formula  symmetry  case  functional  remark  result
the reaction AlH2(N(CH3)2)* → AlH(N(CH3)2)* + H* on Mo(110)  -  -  rev-vdW-DF2  -  aluminum-hydrogen distance in the activated complex (bond being broken) 1.90 Å; ν‡ (magnitude of the imaginary frequency, fixed slab) 185 1/cm; net Bader charge of the adsorbate at the transition state -0.30 e; zero-point energy correction to the forward activation energy -0.02 eV
non-crystalline SiO2 carrying 4.1 Si-CH3 moieties per nm²  -  etch step (*O)3Si(CH3) + HF(g) + H2O(g) → (*O)2SiF(CH3) + *OH + H2O(g) (HF breaking the Si-O back bond, with H2O as the proton's relay), at the Si that starts bonded to O at 1.62, O at 1.64, O at 1.67 and C at 1.85 Å, whose 1.62 Å bond breaks, 1.45 nm² cell  HSE06-D3(BJ)//r²SCAN+rVV10 with a ωB97M-V cluster correction  not checked against measurements; a better way to the gas may need less; may include the release of crowding strain; one patch of a glass that a learned potential made; one site of one small amorphous model  E_des of the gaseous product 0.49 eV
bixbyite In2O3  Ia-3  C on O's site, charge +2, atom: In with 4 O at 2.05 to 2.21 Å and 1 C at 2.21 Å, 2.2 Å from the defect  HSE06 ΔSCF on r²SCAN geometries  such values missed their lab check, which had only other elements  ΔE_B(In 3d) relative to the same site in the perfect lattice 0.87 eV; ΔE_B(In 3d) relative to the perfect-crystal In site average 0.83 eV
conversion of adsorbed CH3C(C)CC(CH3)CHO and adsorbed oxygen into adsorbed CH3C(C)CC(CH3)CO and adsorbed OH on Ru(10-11)  -  -  harmonic transition-state theory on r²SCAN+rVV10//rev-vdW-DF2  the same calculation in rev-vdW-DF2 missed its lab check on barriers; a lower path, on which other bonds change too, may exist  log10 of the forward rate coefficient in s⁻¹ per surface site at 200 °C, for unit coverages of the reactants -1.9; log10 of the forward rate coefficient in s⁻¹ per surface site at 300 °C, for unit coverages of the reactants 0.8; log10 of the forward rate coefficient in s⁻¹ per surface site at 400 °C, for unit coverages of the reactants 2.7; log10 of the reverse rate constant in s⁻¹ at 300 °C, per site at unit coverages 0.9
orthorhombic SnPtCa  Pnma  r2SCAN structure, axes b < a < c  HSE06  -  average Fermi velocity 7.61 ×10⁵ m/s
yttrium-doped GaN, rocksalt phase, doping level 4.17% of cation sites  -  stress-free, one quasi-random Ga46Y2N48 cell  LDA  not checked against measurements  cell parameter a 4.217 Å
substrate-free HfO2 film with a thickness of 6 cation layers, cut parallel to the (010) plane of the polar Pca21 crystal  -  polar axis c, with 2 × (O added as a peroxide) on each face per 26 Å² cell  r²SCAN+rVV10  not checked against measurements  tensile (+) or compressive (−) surface stress along the cell's 5.04 Å axis 2.98 N/m; surface stress component perpendicular to the 5.04 Å axis (positive in tension) 4.30 N/m; shear surface stress along the 5.04 Å cell edge (absolute value) 0.76 N/m
cubic AlIr  Pm-3m  H at a vacancy trap on the Ir sublattice, H next to 1 Ir and 4 Al  r2SCAN  the real crystal is probably full of vacancies, unlike this ideal one; rough, from a coarse k-mesh  defect relaxation volume -3.3 Å³
wz-CoO(0001) with 5.7 bridging OH nm⁻², as a model of the native oxide on cobalt  -  HfCl4 adsorbed, 1.40 nm² cell  transition-state theory on HSE06-D3(BJ)//r²SCAN+rVV10  not checked against measurements; includes a rearrangement of the surface  Arrhenius E_a for molecular desorption at 250 °C 3.19 eV; log10 of the molecular desorption rate constant in s⁻¹ at 150 °C -20.9; log10 of the molecular desorption rate constant in s⁻¹ at 250 °C -13.6; log10 of the molecular desorption rate constant in s⁻¹ at 350 °C -8.7; log10 of the molecular desorption rate constant in s⁻¹ at 450 °C -5.2
bare amorphous InGaZnO4  -  C atom (bonded to 2 H, C and Al; C-C 1.54 Å, C-Al 1.95 Å) of intact adsorbed AlEt3, coverage 0.86 per nm²  PBEsol ΔSCF on r²SCAN+rVV10 geometries  its lab check passed, but had no case like this; one small patch, and a learned potential made the glass; at best metastable, as a reacted form is lower  binding energy E_b of the carbon 1s level with respect to the vacuum level of the surface without adsorbates (calibrated to one measured line) 288.93 eV
BeF2⁺ → F⁺ + BeF in the gas phase  -  -  ωB97M-V//ωB97X-D3(BJ)  not checked against measurements; unsure, as CCSD(T) disagrees  dissociation energy at 0 K 9.87 eV
V_O near the interface of Al2O3 with cation-terminated In0.5Ga0.5As(001)  -  0.8 Å into the amorphous Al2O3 from interface 2, the lower cation-terminated (001) face of In0.5Ga0.5As against Al2O3, at a site bonded to 1 Al + 1 Ga + 1 In  HSE06  one site in one model; one charge is only metastable; includes a wider rearrangement of the stack; this method missed its lab check  thermodynamic charge-state transition energy (0/-1) measured from the valence band top of amorphous Al2O3 2.95 eV; E_c − E(0/-1), amorphous Al2O3 2.49 eV; trap energy E_T − E_V for the 0/-2 transition, with respect to the In0.5Ga0.5As valence band 0.99 eV; (0/-2) charge transition level below the CBM of In0.5Ga0.5As -0.47 eV; thermodynamic charge-state transition energy (0/-2) measured from the valence band top of amorphous Al2O3 2.95 eV; E_c − E(0/-2), amorphous Al2O3 2.49 eV